Compound & Symmetry & Case & Method & Result \\
\hline
monoclinic ScIn$_2$YN$_4$ & Pm & - & HSE06 & mean distance d$_{avg}$ of the 4 nearest atoms from the Sc site 2.105 angstrom \\
rhombohedral ZrSe$_2$ (zirconium(IV) selenide) & R-3m & +1.5% biaxial strain in the (0001) plane, other dimensions held & optB88-vdW & E(ε) − E(0) 4.506 meV/atom; average in-plane normal stress (+ tensile, − compressive) 1.815 GPa \\
rhombohedral SnSrAg$_2$Cl$_6$ & R3 & - & PBEsol & bulk modulus B 35 GPa \\
trigonal W$_3$S$_2$Se$_4$ & P3m1 & - & rVV10 & lowest q = 0 optical phonon frequency ν$_{opt}$ (minus sign if imaginary) 15.20 cm⁻¹ \\